Simulation summary

Ti5Al2CN2 (R3m) / r2SCAN / G: 137 GPa / Young's modulus: 326 GPa